{"formula": "Ga3PdIr2", "sg": "P4/mmm, no. 123", "xc": "DFT-PBEsol", "formation energy per atom [eV atom⁻¹]": -0.47}
{"formula": "BiFrN2", "sg": "Fd-3m, no. 227", "xc": "DFT (r2SCAN)", "formation energy per atom [eV atom⁻¹]": 0.91}
{"formula": "SnCdNaRbS4", "sg": "I-4, no. 82", "xc": "MS0", "formation energy per atom [eV atom⁻¹]": -0.92}
{"formula": "Pb2O3", "sg": "P21/c, no. 14", "xc": "LAK", "remark": "doubtful: it includes the strain energy of another functional's geometry", "formation energy per atom [eV atom⁻¹]": -1.26, "lab value": "formation enthalpy = -491.7 kJ/mol (298 K)"}
{"formula": "AlCsSe2", "sg": "Ama2, no. 40", "xc": "r2SCAN+D3(BJ)-ATM", "formation energy per atom [eV atom⁻¹]": -1.35}
{"formula": "KAgTiF6", "sg": "P312", "xc": "SevenNet-0+D3(BJ) (machine-learned potential)", "formation energy per atom [eV atom⁻¹]": -2.76}
{"formula": "SbSAt", "sg": "P21/m, no. 11", "xc": "LDA+SOC", "formation energy per atom [eV atom⁻¹]": -0.24}
{"formula": "guanajuatite (Bi2Se3)", "xc": "r2SCAN+D3(BJ)", "formation energy per atom [eV atom⁻¹]": -0.43, "lab value": "Bi2Se3 (tetradymite type, R-3m): formation enthalpy = -140 kJ/mol (273 K)"}
{"formula": "Sn2CaS3", "sg": "P-3m1, no. 164", "xc": "DFT (LDA)", "formation energy per atom [eV atom⁻¹]": -1.10}
{"formula": "Y2Si3Ge", "sg": "C2221, no. 20", "xc": "rev-vdW-DF2", "remark": "doubtful: it includes the strain energy of another functional's geometry", "formation energy per atom [eV atom⁻¹]": -0.55}
{"formula": "Ti3HfS3Se5", "sg": "Pm, no. 6", "xc": "r2SCAN+D3(BJ)", "formation energy per atom [eV atom⁻¹]": -1.47}
{"formula": "LiSrP", "sg": "P4/nmm", "xc": "DFT-PBEsol", "formation energy per atom [eV atom⁻¹]": -1.00}
{"formula": "CoPS", "sg": "Pmn21, no. 31", "xc": "PET-OMat-S (machine-learned potential)", "formation energy per atom [eV atom⁻¹]": -0.56}
{"formula": "Zn2N", "sg": "Pnnm, no. 58", "xc": "DFT (r2SCAN)", "formation energy per atom [eV atom⁻¹]": 0.28}
{"formula": "MoTa3Si2C2", "sg": "P3m1, no. 156", "xc": "DFT-PBEsol", "formation energy per atom [eV atom⁻¹]": -0.52}
{"formula": "Pt5Ge", "sg": "C2/m, no. 12", "xc": "PET-OMat-S (machine-learned potential)", "formation energy per atom [eV atom⁻¹]": -0.17}